Computed values

Compound; Symmetry; Case; Theory; Remark; Result
(001)-oriented Ba4InO surface; Cmcm; -; r2SCAN+rVV10; perhaps lowered by a distortion; surface energy per unit area 0.48 J m⁻²
LiGeSbTe3; P1; -; r2SCAN+rVV10; -; "shear modulus μ 20 GPa; modulus of elasticity in tension 49 GPa"
BiIn2Te3; Immm; interstitial F; r2SCAN+rVV10; -; "binding energy of an extra fluorine atom to the host lattice 2.55 eV; effective volume of one added fluorine atom 1.1 Å³; change in total magnetization of the cell upon insertion of one F atom 0.00 Bohr magnetons"
CrVO3; R3c; -; r2SCAN+U; the magnetic order is undecided; "largest local moment 2.39 Bohr magnetons; magnetisation μ_0M 0.00 T; energy of the lowest non-ferromagnetic order relative to the ferromagnetic state -29 meV per magnetic atom"
(11-20)-oriented Nb6Cu7 surface; R-3m; -; r2SCAN meta-GGA; -; surface energy per unit area 2.31 J m⁻²
Lu3Co2Si3; Cmcm; -; r2SCAN meta-GGA; -; lowest antisite pair formation energy 1.96 eV
Pd4Ge; P-1; interstitial Cl; r2SCAN meta-GGA; with one Pd atom pushed out of its site; effective volume of one added chlorine atom 27.3 Å³
HAsO3; P2_1/c; -; HSE06 hybrid DFT; -; volume 13.5 Å³ per atom
CeVO3; Pnma; (100) surface; r2SCAN meta-GGA; -; surface energy per unit area 1.39 J m⁻²
CoHf7Zr8O32; I-42m; -; r2SCAN meta-GGA; the magnetic order is undecided; "largest local moment 3.04 Bohr magnetons; magnetisation μ_0M 0.11 T; energy of the lowest non-ferromagnetic order relative to the ferromagnetic state -1 meV per magnetic atom"
LaRh3Si2; Imma; -; r2SCAN, from the Fermi surface; -; ⟨ω_p⟩ 2.64 eV
Sc2AsSe; R-3m; -; GGA-PBEsol; -; enthalpy of formation -1.60 eV per atom
In5P3S3; Cm; -; r2SCAN+rVV10; -; enthalpy of formation -0.50 eV per atom
(011)-oriented MgNiIr surface; Imma; -; RPBE; -; CO adsorption energy using the revised PBE functional of Hammer, Hansen and Nørskov -2.53 eV
La17YSc6O36; P1; -; HSE06 hybrid DFT; -; enthalpy of formation -3.58 eV per atom
BaAgSF; P4/nmm; -; HSE06 hybrid DFT; -; calculated E_g 2.59 eV